{"formula": "cotunnite-type CaH2", "sg": "Pnma", "case": "interstitial Cu, in the growth that favours it most", "xc": "r2SCAN with HSE06 band edges", "defect formation energy E^f for a mid-gap Fermi level [eV]": 1.26}
{"formula": "La2NiIrO6", "sg": "P21/c", "xc": "DFT (r2SCAN)", "net spin moment [μ_B/atom]": 0.3}
{"formula": "hafnium iodide", "sg": "C2/c, #15", "case": "I self-interstitial (I(i)), at the chemical potential limit most favorable to the defect", "xc": "r2SCAN+rVV10 with HSE06 band edges", "defect formation energy E^f for a mid-gap Fermi level [eV]": 2.76}
{"formula": "double perovskite DyO6RuSr2", "case": "(0 1 0) facet, O termination above O and Sr, from the bulk band edges", "xc": "DFT (r2SCAN)", "remark": "4f levels left out", "electron affinity χ [eV]": 4.5}
{"formula": "LaAl3O6", "sg": "C2/c", "case": "(110) surface, ending in 2 O over Al", "xc": "DFT (r2SCAN)", "O surface-atom displacement along the outward normal, referenced to the slab center [Å]": -0.07}
{"formula": "K4MgW3O12", "sg": "P-1", "case": "(001) surface, ending in half a plane of K over O, from the bulk band edges", "xc": "DFT (r2SCAN)", "electron affinity χ [eV]": 0.6}
{"formula": "Tm3B5O12", "sg": "Pmna", "case": "O vacancy, site 4h at 0 0.24 0.93", "xc": "hybrid DFT (HSE06)", "remark": "further charges may be stable; 4f levels left out", "transition level (0/2+) above Ev [eV]": 4.29, "transition level (0/2+) below Ec [eV]": 2.88, "acceptor level (−/0) above Ev [eV]": 7.08, "acceptor level (−/0) below Ec [eV]": 0.09}
{"formula": "2H-aluminium nitride", "case": "Cr at an interstitial site (Cr(i))", "xc": "DD-RSH-CAM", "0–0 transition energy for electron capture starting from charge state +3 [eV]": 3.78, "lattice relaxation energy for electron capture by the +3 charge state [eV]": 0.96, "mean energy of the phonons coupled to electron capture by a center of charge +3 [meV]": 76, "classical electron capture barrier ΔEb (initial charge +3) [eV]": 2.07, "emission peak energy for radiative electron capture in charge state +3 [eV]": 2.82, "free-to-bound emission linewidth at 300 K (electron capture in charge state +3) [eV]": 0.67}
{"formula": "Mg3ZnIn2", "sg": "P4/mmm", "case": "(001) surface, ending in In over Mg", "xc": "DFT (r2SCAN)", "WF [eV]": 4.2}
{"formula": "InO8Te2V", "sg": "P2_1/c, #14", "xc": "r2SCAN+rVV10", "1L electron affinity [eV]": 3.94, "out-of-plane distance between a layer's outermost nuclei [Å]": 6.36, "interlayer spacing in the crystal [Å]": 7.26, "shortest distance between atoms in adjacent layers [Å]": 2.67}
{"formula": "monoclinic gallia", "case": "Hf-O pair (Hf(Ga)–O(i))", "xc": "hybrid DFT (HSE06)", "double donor level (+/2+) above Ev [eV]": 0.89, "double donor level (+/2+) below Ec [eV]": 3.30, "transition level (−/+) above Ev [eV]": 2.43, "transition level (−/+) below Ec [eV]": 1.75}
{"formula": "monoclinic gallium sesquiselenide", "case": "Fe substitutional on Ga (FeGa), 4a position (0.03, 0.25, 0.5), optimal growth conditions for forming this defect", "xc": "r2SCAN with HSE06 band edges", "defect formation energy E^f for a mid-gap Fermi level [eV]": 0.39}
{"formula": "In2IrO6", "sg": "P4_2/mnm, #136", "case": "(1 0 0) facet, O termination above 2 O", "xc": "DFT (r2SCAN)", "WF [eV]": 7.0}
{"formula": "NbS3-I", "sg": "P-1", "case": "(10-2) surface, ending in S over half a plane of S and S", "xc": "r2SCAN+rVV10", "S surface-atom displacement along the outward normal, referenced to the slab center [Å]": 0.04}
{"formula": "P3Sr", "sg": "C2/m, #12", "case": "(2 0 -3) facet, SrP5 termination above SrP, from the bulk band edges", "xc": "hybrid DFT (HSE06)", "valence band maximum below the vacuum level [eV]": 4.2}
{"formula": "CuO16S2Sb6", "sg": "P-1, #2", "case": "(0 0 1) facet, O termination above O and S, from the bulk band edges", "xc": "hybrid DFT (HSE06)", "electron affinity χ [eV]": 4.8}